First-principles data

the aqueous cleavage of the Si-Ge bond of Si(GeH3)(OH)2-GeH3 (a cluster model of SiGe) by F⁻, 2 further explicit waters, etchant at 1 mol/L, associative path / ωB97M-V/C-PCM//B3LYP-D4 (remark: this method missed its lab check) / free energy of the pre-reaction complex with respect to the isolated reactants at 25 °C -2.2 kJ mol⁻¹ / free energy of the Si–F bond-forming transition state TS1 relative to the isolated reactants at 25 °C 14.2 kJ mol⁻¹ / Gibbs energy change from the separated reactants to the first intermediate (adduct) at 25 °C -4.2 kJ mol⁻¹ / Gibbs free energy of TS2 (Si–Ge bond cleavage) relative to the separated reactants at 25 °C -1.3 kJ mol⁻¹ / ΔG(IM2) relative to isolated reactants (bond cleaved, new group on central atom, T = 25 °C) -21.1 kJ mol⁻¹ / free energy of the H-transfer transition state TS3 relative to the isolated reactants at 25 °C -13.3 kJ mol⁻¹
the aqueous cleavage of the Sn-O bond of Sn(OH)3-OIn(OH)2(H2O) (a cluster model of an oxide of In, Ga, Zn or Sn, such as IGZO or ITO) by oxalic acid, 3 further explicit waters, etchant at 1 mol/L, a path on which the metal first binds the new group / r2SCAN-D4/SMD//B3LYP-D4 (remark: this method missed its lab check; includes the metal's uptake of water; the metal may hold too few waters; forms with a further bridge, which can be much lower, were left out) / free energy of the pre-reaction complex with respect to the isolated reactants at 25 °C -59.5 kJ mol⁻¹ / free energy of the Sn–O bond-forming transition state TS1 relative to the isolated reactants at 25 °C -52.9 kJ mol⁻¹ / ΔG of the intermediate vs. separated reactants (bond intact, new ligand other than H2O on the metal, 25 °C) -116.7 kJ mol⁻¹ / Gibbs free energy ΔG at 25 °C of the second transition state, in which the Sn–O bond breaks and H is transferred, referenced to infinitely separated reactants -49.7 kJ mol⁻¹ / ΔG of the product complex vs. separated reactants (25 °C) -102.3 kJ mol⁻¹
the aqueous cleavage of the Si-O bond of SiF3-OSiH3 (a cluster model of SiO2) by HF2⁻, 6 further explicit waters, etchant at 1 mol/L, associative path / LC-ωPBE-D3(BJ)/SMD//B3LYP-D4 (remark: this method missed its lab check) / free energy of the pre-reaction complex with respect to the isolated reactants at 25 °C 25.4 kJ mol⁻¹ / Gibbs free energy of the first transition state (Si-F bond formation and H transfer) relative to the separated reactants at 25 °C 31.8 kJ mol⁻¹ / Gibbs energy change from the separated reactants to the first intermediate (adduct) at 25 °C -23.0 kJ mol⁻¹ / free energy of the second transition state (Si–F bond formation and hydrogen transfer) with respect to the isolated reactants at 25 °C -2.8 kJ mol⁻¹ / relative free energy at 25 °C of the adduct formed as the second intermediate, with the sum of the isolated reactants set to zero -33.7 kJ mol⁻¹ / Gibbs free energy of the third intermediate (adduct) relative to the separated reactants at 25 °C -39.0 kJ mol⁻¹
Si–H cleavage reaction of SiH₂(OH)-H with HF₂⁻ in water, 3 additional explicit H₂O, etchant at 1 mol L⁻¹, associative reaction path / DLPNO-CCSD(T)/CBS//B3LYP-D4 plus ωB97M-V/SMD solvation (remark: this method missed its lab check) / free energy of the pre-reaction complex with respect to the isolated reactants at 25 °C 19.4 kJ mol⁻¹ / free energy of the Si–F bond-forming transition state TS1 relative to the isolated reactants at 25 °C 45.1 kJ mol⁻¹ / relative Gibbs energy of the intermediate adduct (25 °C, separated reactants taken as zero) 32.6 kJ mol⁻¹ / free energy of the second transition state (Si–H bond breaking and hydrogen transfer) with respect to the isolated reactants at 25 °C 60.0 kJ mol⁻¹ / ΔG of the product complex vs. separated reactants (25 °C) -94.0 kJ mol⁻¹
In–O bond cleavage in In(OH)F(H₂O)-OIn(OH)₂(H₂O) (a cluster model of In₂O₃) by H₃PO₄ in aqueous solution, 3 added explicit waters, c(etchant) = 1 mol/L, via initial addition of the new group to the metal / r2SCAN-D4/SMD//B3LYP-D4 (remark: this method missed its lab check; includes the metal's uptake of water; the metal may hold too few waters; forms with a further bridge, which can be much lower, were left out) / free energy of the pre-reaction complex with respect to the isolated reactants at 25 °C -113.5 kJ mol⁻¹ / free energy of the In–O bond-forming transition state TS1 relative to the isolated reactants at 25 °C -98.1 kJ mol⁻¹ / ΔG of the product complex vs. separated reactants (25 °C) -105.9 kJ mol⁻¹
H₃O⁺-mediated hydrolytic cleavage of the Si–Si bond in the silicon model cluster SiH₂F-SiH₃ in aqueous acid, 3 additional explicit H₂O, etchant at 1 mol L⁻¹, associative reaction path / LC-ωPBE-D3(BJ)/SMD//B3LYP-D4 (remark: this method missed its lab check; probably too high, as the hydronium must stay beside the bond) / free energy of the pre-reaction complex with respect to the isolated reactants at 25 °C 34.1 kJ mol⁻¹ / relative Gibbs energy of the intermediate adduct (25 °C, separated reactants taken as zero) 51.4 kJ mol⁻¹ / ΔG(TS2) vs. separated reactants (Si–Si cleavage, 2 H transfers, 25 °C) 164.0 kJ mol⁻¹ / ΔG of the product complex vs. separated reactants (25 °C) -51.6 kJ mol⁻¹
acidic Zn–S hydrolysis (cluster: Zn(OH)(H₂O)₂-SH, model for: ZnS, etchant: aq. H₃O⁺), 3 more waters included explicitly, 1 mol dm⁻³ etchant, proceeds by hydrolysis / r2SCAN-D4/SMD//B3LYP-D4 (remark: this method missed its lab check; includes the metal's uptake of water; the metal may hold too few waters) / free energy of the pre-reaction complex with respect to the isolated reactants at 25 °C -44.1 kJ mol⁻¹ / Gibbs energy of the activated complex for zinc–sulfur bond rupture minus that of the isolated reactants at 25 °C 11.8 kJ mol⁻¹ / ΔG of the product complex vs. separated reactants (25 °C) -10.0 kJ mol⁻¹
the aqueous cleavage of the Si-C bond of Si(OSiH3)2(OH)-CH3 (a cluster model of a low-k organosilicate) by NH2O⁻, 3 further explicit waters, etchant at 1 mol/L, associative path / LC-ωPBE-D3(BJ)/SMD//B3LYP-D4 (remark: this method missed its lab check) / free energy of the pre-reaction complex with respect to the isolated reactants at 25 °C -16.5 kJ mol⁻¹ / Gibbs energy of the first transition state relative to the separated reactants (2 Si-O bonds form and H transfer, 25 °C) 115.3 kJ/mol / relative Gibbs energy of the intermediate adduct (25 °C, separated reactants taken as zero) 72.5 kJ mol⁻¹ / ΔG‡(TS2) with respect to the separated reactants for Si–C scission with H transfer at 25 °C 135.2 kJ mol⁻¹ / ΔG of the product complex vs. separated reactants (25 °C) -88.4 kJ mol⁻¹